Calculated properties

When monoclinic SrLaVO4 in Cc is calculated with DFT-r2SCAN, the Curie Weiss temperature is 33 K.